Within PBEsol on HSE06 geometries, an As dangling bond (backed by one As, one Ga and one In) with added F (charge -2; at the interface; nearest its centre are As at 1.4 Å, F at 1.4 Å and O at 2.7 Å) in a stack of Al₂O₃ on In₀.₅Ga₀.₅As(001) with As termination (remark: atoms' shifts narrowly missed their lab check; one small model of the interface; the alloy is an ordered stand-in; the passivant doesn't stay bonded at the defect; the defect has rebonded away from its first site) is found to have a change in initial-state Al 2p binding energy caused by the defect at one atom 3.8 Å from its centre of -0.34 eV, a change in initial-state O 1s binding energy caused by the defect at one atom 3.8 Å from its centre of -0.79 eV, a change in initial-state O 1s binding energy caused by the defect at one atom 4.3 Å from its centre of -0.43 eV, a change in initial-state Al 2p binding energy caused by the defect at one atom 4.5 Å from its centre of -0.61 eV, a change in initial-state O 1s binding energy caused by the defect at one atom 4.6 Å from its centre of -1.18 eV and a change in initial-state Al 2p binding energy caused by the defect at one atom 4.6 Å from its centre of -0.42 eV. Within HSE06//r²SCAN+rVV10, a single Sb atom adsorbed on monolayer 1T-ZrS₂ (remark: the same calculation in r2SCAN+rVV10 missed its lab check on barriers; the program warned about an electronic state; may depend on the cell and k-mesh) is found to have a lowest-barrier direction's hop activation energy of 0.404 eV. Within LAK on r²SCAN geometries, an O atom (bonded to 3 In; 3.01 Å from the defect) at an O vacancy holding one H (charge -1; as H on metal; the missing O was bonded to 3 In; nearest metals In at 1.7 Å, In at 1.9 Å, In at 2.3 Å, Zn at 3.0 Å and In at 3.8 Å) in amorphous In-Zn-O with In:Zn = 5:1 (remark: such values missed their lab check; a learned potential made the glass; it may ionize in a larger cell; metals trap two of the electrons, and in HSE06 such forms are almost never as stable as charge +1) is found to have an electric quadrupole coupling constant C_Q of the O-17 nucleus of 3.59 MHz. Within r2SCAN, the vacancy-Mn pair (V_N–Mn_Ga) in gallium mononitride (lowest formation energy configuration for each q) (remark: not checked against measurements) is found to have a ΔV_rel (q = -1, EF = EV) of -2.8 Å³, a relaxation volume at charge -1, Fermi level at the bottom of the conduction band of -8.5 Å³, a strain derivative of the defect formation energy, dE_f/dε, for biaxial tension in the (001) plane, q = -1, EF at the VBM of 104 meV/%, a strain derivative of the defect formation energy for uniaxial stress along [100] (tensile strain positive), charge state -1, EF at the VBM, minimum over defect orientations of -16 meV/% and a max. dE_f/dε over orientations (uniaxial stress ∥ [100], tensile ε > 0, q = -1, EF = E_VBM) of 60 meV/%. the reaction AlCl* → Al* + Cl* on Al/Cu-terminated η2-CuAl(001) (axes b < c < a) was studied in harmonic transition-state theory on RPBE//rev-vdW-DF2, where its decadic logarithm of the forward rate coefficient in s⁻¹ at 200 °C equals 9.2, its decadic logarithm of the forward rate coefficient in s⁻¹ at 300 °C equals 9.8, its decadic logarithm of the forward rate coefficient in s⁻¹ at 400 °C equals 10.2, its log10 of the reverse rate constant in s⁻¹ at 300 °C, per site at unit coverages equals 7.8 and its log10 of the fraction of gas-phase collisions with the surface that lead to reaction at 300 °C equals 0.0. a V_N–H pair near the Al₂O₃/GaN(0001) heterointerface (d = 0.9 Å into GaN, interface 2: N-polar GaN(000-1)/Al₂O₃) was studied in TASK (remark: one site in one model; a metastable level in HSE06; the same calculation in HSE06 missed its lab check), where its Fermi level position above the GaN VBM where the stable charge state changes between +1 and 0 equals 1.92 eV. The band of the bend of CH bonded to two C and Mo (mixed with the bend of CH bonded to two C and two Mo; the 3rd highest in wavenumber of 6 such; 2 modes per cell) at the reacting site after the step aniline → NHPh* + H* (aniline dissociates at a bond to H) on pristine Mo(110) (1.1 nm² surface cell) was studied in r²SCAN+rVV10 (remark: such values missed their lab check in r2SCAN+rVV10; the product may have lower forms), where its intensity-weighted average harmonic wavenumber equals 1088 cm-1 and its harmonic frequency with H replaced by D equals 795 cm-1. Within r²SCAN+rVV10, a loss peak (mostly the O-H stretch of weakly hydrogen-bonded OH bonded to Si; the lower in wavenumber of 2 such) in the infrared difference spectrum (after less before, reacting groups only, field normal to the surface, 20 cm-1 line width) of the step Al-O-H* + HfCl4 → Al-O-HfCl3* + HCl (earlier: AlMe3 monomer binds at O-H and loses Me as CH4, then H2O replaces the grafted group's Me with OH, releasing CH4 (twice)) on low-cristobalite SiO₂(101) (single-silanol coverage: 4.9 nm⁻²) (1.6 nm² surface cell) (remark: such values missed their lab check in r2SCAN+rVV10; the product may have lower forms) is found to have a wave number (harmonic) of 3705 cm-1. The vacancy-Be pair (V_N–Be_Al) in aluminium nitride (charge -1, spin 1/2, about Cs symmetry, nucleus: Al with 3 N at 1.90 to 1.91 Å, with the most spin) was studied in PBEsol on HSE06 geometries, where its aluminum-27 nuclear quadrupole coupling eQV_zz/h equals -1.30 MHz and its spin density integrated over the atom's Voronoi cell equals 0.237 electrons. The removal of one surface atom as TiO2(g) on reconstructed clean C54-TiSi₂(001) after adsorption of 7.7 O per nm² (1.57 nm² supercell) was studied in rev-vdW-DF2//r²SCAN+rVV10 (remark: not checked against measurements; a rebuilt layer, which a real surface needn't reach; an upper bound), where its E_removal (easiest site found, any ligands from the surface) equals 6.60 eV. Within PBEsol on r²SCAN geometries, vanadium diffusing by the vacancy mechanism in niobium diboride (P6/mmm, #191) (occupying the Nb lattice site, associated with a missing Nb atom) (remark: not checked against measurements) is found to have an impurity–vacancy binding energy (positive if attractive) of -0.02 eV. An In atom (neighbours O at 2.10, 2.18, 2.21, 2.25 and 2.43 Å; H at 1.83 Å; nearest metal Zn at 3.14 Å; 1.83 Å from the defect) at an O vacancy holding two H (charge 0; as two H on metals; the missing O was bonded to 2 Ga and 1 Zn; nearest metals Ga at 1.6 Å, Ga at 2.1 Å, Zn at 2.1 Å, Ga at 3.2 Å and In at 3.5 Å) in amorphous In-Ga-Zn oxide (In:Ga:Zn = 10:1:1) was studied in r²SCAN ΔSCF (remark: not checked against measurements; a learned potential made the glass; includes a lasting rearrangement of the glass), where its In 3d XPS binding energy shift vs. the mean over In atoms in the defect-free film equals -0.24 eV. substitutional Ru on the Si sublattice at the (211) twin boundary in C11b WSi₂ (areal solute density 1/0.85 nm⁻²) was studied in RPBE (remark: not checked against measurements; the solute relaxes over 1 Å off that site), where its min E_seg vs. substitutional solute in bulk WSi₂ (E_seg < 0: segregation favored) equals -2.50 eV. Be on Al's site in InAl3P4 (P-43m) (an ordered alloy) was studied in DD-RSH-CAM (remark: this charge state isn't settled), where its d_min(Be–P), q = 0 equals 2.22 Å and its Δr(Be) from the lattice site, q = 0 equals 0.01 Å. Within LAK on r²SCAN geometries, an O atom (bonded to 1 In and 2 Ga; 3.63 Å from the defect) at interstitial H (charge -1; as a hydroxyl; nearest metals In at 2.6 Å, In at 2.7 Å, In at 2.7 Å, In at 2.8 Å and In at 2.9 Å) in amorphous 2:3:1 indium-gallium-zinc oxide (remark: such values missed their lab check; a learned potential made the glass; it may ionize in a larger cell; metals trap two of the electrons, and in HSE06 such forms are almost never as stable as charge +1; includes a lasting rearrangement of the glass) is found to have an electric quadrupole coupling constant C_Q of the O-17 nucleus of 4.72 MHz. Within r²SCAN+rVV10, HfO₂ (polar orthorhombic, No. 29) doped with Al and Nb on 6.25% and 6.25% of the cation sites respectively ((001) thin film, in-plane biaxial strain 0%, one Hf₂₈Al₂Nb₂O₆₄ quasirandom supercell, homogeneous ferroelectric switching along the polar/spacer layer-exchange path) (remark: not checked against measurements) is found to have a polarization reversal barrier of 49.0 meV per formula unit, an energy offset of the reversed-polarization state from the starting state, without dopant migration of 9.4 meV per formula unit and a Ps = ΔP/2 along the c axis of 49.1 μC/cm2. Within LAK on r²SCAN geometries, an O atom (bonded to 1 In and 2 Ga; 2.96 Å from the defect) at an O vacancy holding one H (charge +1; as H on metal; the missing O was bonded to 2 Ga and 1 Zn; nearest metals Ga at 1.9 Å, Ga at 1.9 Å, Zn at 2.3 Å, Zn at 3.6 Å and Zn at 3.7 Å) in amorphous 1:4:1 indium-gallium-zinc oxide (remark: such values missed their lab check; a learned potential made the glass) is found to have an electric quadrupole coupling constant C_Q of the O-17 nucleus of 5.02 MHz. Within r²SCAN+rVV10, a wurtzite Al₀.₆₇Sc₀.₃₃N (0001) film on a Pt(111) bottom contact and under a Pd(111) top contact, electrodes shorted (8 cation planes thick, ordered alloy with zigzag chains of the rarer cation, fcc Pt and fcc Pd strained to fit the film, abrupt single-domain model, polarized away from the top interface) (remark: not checked against measurements) is found to have a zero-field out-of-plane polarisation of the structure at the film centre, referenced to the layered hexagonal structure of 106.6 μC/cm2, a displacement field D in the middle of the film of 106.9 μC/cm2, a mid-film strain along the film normal, referenced to bulk with identical in-plane lattice constants of 0.0 % and a mean out-of-plane polar cation–anion off-centring in the bulk material of 0.50 Å. V_As near the interface of coherently strained Al₀.₂₅Ga₀.₇₅As on GaAs(001) (7.8 Å into the Al0.25Ga0.75As from interface 2, at a site bonded to 1 Al + 3 Ga, Fermi level at the VBM of GaAs, against grey As) was studied in r2SCAN (remark: one site in one model; not converged with the cell's size; not checked against measurements), where its defect formation energy in charge state -2 equals 5.08 eV and its defect formation energy in charge state -3 equals 5.91 eV. An O atom (bonded to 1 In, 1 Ga and 1 Zn; 3.19 Å from the defect) at an O vacancy holding one H (charge +1; as H on metal; the missing O was bonded to 1 In and 2 Zn; nearest metals Zn at 1.9 Å, Zn at 2.0 Å, In at 2.1 Å, In at 3.3 Å and Ga at 3.4 Å) in amorphous 3:1:2 indium-gallium-zinc oxide was studied in LAK on r²SCAN geometries (remark: such values missed their lab check; a learned potential made the glass), where its electric quadrupole coupling constant C_Q of the O-17 nucleus equals 5.27 MHz. Within r2SCAN, a Zn atom (bonded to 4 O and 1 H; to 4 O without the defect; 1.73 Å from the defect) at an O vacancy with one H 2.2 Å away (charge -1; as H on metal; the missing O was bonded to 2 Ga and 2 Zn; the metals nearest to the vacant site are Ga at 1.4 Å, Ga at 1.6 Å, Zn at 2.1 Å, Zn at 2.6 Å and Zn at 2.7 Å) in amorphous Ga-Zn-O with Ga:Zn = 1:1 (remark: not checked against measurements; a learned potential made the glass; metals trap two of the electrons; without the cell's charged background, about 0.2 eV higher per unit of positive charge; with the core hole its sign may differ) is found to have an initial-state Zn 1s core-level binding energy shift relative to the Zn average in the defect-free film of 0.08 eV and a Zn 1s binding energy shift without final-state effects, relative to the same atom in the absence of the defect of -0.14 eV. interstitial H near the interface of SiO2 on relaxed Si0.25Ge0.75(001) (0.4 Å into the Si₀.₂₅Ge₀.₇₅ from interface 1, 2 Si neighbours at charge +1, 1 Si at charge -1) was studied in HSE06 (remark: one site in one model; a metastable level; its rebonding leaves an atom further out short of a bond; this method missed its lab check), where its Fermi level position above the Si₀.₂₅Ge₀.₇₅ VBM where the stable charge state changes between 0 and -1 equals 0.26 eV, its trap level (0/-1) below EC of Si₀.₂₅Ge₀.₇₅ equals 0.57 eV, its 0/-1 trap level above the valence band edge of amorphous SiO₂ equals 4.62 eV and its thermodynamic transition level (0/-1), energy below the conduction band minimum of amorphous SiO₂ equals 2.86 eV. The Si-Si pair (Si_As–Si_As) in gallium monoarsenide (lowest formation energy configuration for each q) was studied in r2SCAN, where its ΔV_rel (q = -1, EF = EV) equals -2.1 Å³, its relaxation volume at charge -1, Fermi level at the bottom of the conduction band equals -19.8 Å³, its lower bound over defect orientations of the formation energy change per unit tensile biaxial strain in the (001) plane, charge -1, Fermi level at VBM equals -4 meV/%, its largest (most positive) strain derivative of the formation energy among defect orientations, (001) biaxial tension, charge state -1, Fermi level at the valence band maximum equals 41 meV/%, its strain derivative of the defect formation energy for uniaxial stress along [110] (tensile strain positive), charge state -1, EF at the VBM, minimum over defect orientations equals -14 meV/% and its max. dE_f/dε over orientations (uniaxial stress ∥ [110], tensile ε > 0, q = -1, EF = E_VBM) equals 55 meV/%. Within rev-vdW-DF2//r²SCAN+rVV10, O adsorbed on clean Nb(110), coverage 6.5 nm⁻² (0.92 nm² supercell) (remark: r2SCAN+rVV10 missed its lab check on level shifts) is found to have an electron work function of 4.39 eV and a work function change relative to the unmodified surface of -0.33 eV. a free-standing (001) film of 10 cation layers cut from rutile (P42/mnm) SnO2 (with 1 HF taken up on each face per 23 Å² cell) was studied in r²SCAN+rVV10 (remark: not checked against measurements; sensitive to the arrangement of H), where its unsigned vacuum potential jump ΔV_vac between opposite faces equals 0.06 eV and its change in ionization potential relative to the bare film (from the bulk VBM, averaged over both surfaces) equals 1.87 eV. Within HSE06 on r²SCAN geometries, an O atom (neighbours Ga at 1.79 Å (which has 3 O), Zn at 2.03 Å (4 O), In at 2.14 Å (3 O); 2.65 Å from the defect) at an O vacancy holding one H (charge 0; as H on metal; the missing O was bonded to 2 Ga and 1 Zn; nearest metals Ga at 1.8 Å, Ga at 1.8 Å, In at 3.0 Å, Zn at 3.1 Å and Zn at 4.0 Å) in InGaZnO₄ in a low-density amorphous state at 5.24 g/cm³ (remark: a learned potential made the glass; this form is never the stable one in HSE06) is found to have a l = 0 component of the spin population in the atom's PAW augmentation sphere of 0.006 electrons and a p component of the local spin magnetization in the PAW sphere of 0.052 electrons. Within HSE06 on r²SCAN geometries, an extra Sc atom in organosilicate glass (SiCOH) with one methyl group to each Si (net charge 0, mean of per-cell minimum-energy sites) (remark: not checked against measurements; the glass is a bond-switching model) is found to have an incorporation energy relative to an isolated Sc atom of -2.02 eV. A C atom (bonded to H, C and N; 1.2 Å above the adsorbate-free surface's top heavy atom) of intact adsorbed imidazole on hydroxylated anatase TiO2(001), with 4.7 terminal OH per nm² (coverage 0.78 per nm²) was studied in HSE06 ΔSCF on r²SCAN+rVV10 geometries (remark: the real surface's full reconstruction is left out), where its EB(C 1s) (adsorbate-free surface E_vac = 0, calibrated to one experimental line) equals 291.24 eV. Within r²SCAN+rVV10, Cl on N's site beside a vacancy of N in free-standing monolayer h-BN (remark: not checked against measurements) is found to have an association energy (isolated defects minus complex) for neutral pair from neutral constituents of 2.04 eV. Within RPBE on rescaled r²SCAN geometries, I at an interstitial site in tantalum(III) nitride (P-6m2, #187) (kick-out geometry (lowest energy), I in the N site with the ejected N nearby, neighbours of I: 4 N, 6 Ta, host N moved off lattice positions, I2(g) reference) (remark: not checked against measurements; the small cell strains the interstitial, raising its energy) is found to have a solution energy without ZPE correction of 15.40 eV and an energy of solution corrected for zero-point vibrations using r2SCAN frequencies of 15.45 eV. Within HSE06 on r²SCAN+rVV10 geometries, zb-ZnO:Li,Sc with Li on 8.33% and Sc on 8.33% of cation sites (σ = 0, single SQS configuration, Zn₄₀Li₄Sc₄O₄₈) (remark: not checked against measurements) is found to have a VBM relative to wurtzite, aligned at the anions of -0.08 eV and a CBO with respect to the wurtzite phase (anion-aligned, positive if higher than in wurtzite) of -0.14 eV. an isolated Bi adatom on graphene was studied in transition-state theory on rev-vdW-DF2 (remark: the same calculation in r2SCAN+rVV10 missed its lab check on barriers; a barrier under about 0.01 eV isn't resolved; the search for paths was incomplete; the prefactor is assumed, and may be tenfold off; only a scale, as the barrier is under 3 kT), where its hopping rate per path in the easiest direction at 25 °C equals 5.7e+12 s⁻¹, its hopping rate per path in the easiest direction at 100 °C equals 7.3e+12 s⁻¹, its hopping rate per path in the easiest direction at 250 °C equals 1e+13 s⁻¹ and its hopping rate per path in the easiest direction at 400 °C equals 1.4e+13 s⁻¹.